Computed values

r2SCAN+rVV10 run on H-terminated 4H-SiC(000-1) (one H per top C) with 12.2 H per nm² replaced by F, 0.98 nm² cell (remark: a rebuilt layer, which a real surface needn't reach; from a provisional projection; on the hexagonally stacked one of this polytype's two terraces) finished: initial-state average ICOHP of the back bonds to C left unbroken, for surface Si that gains 1 added F neighbors = -7.27 eV, mean ICOHP of the intact Si–C back bonds after modification, for surface Si bonded to 1 added F = -7.25 eV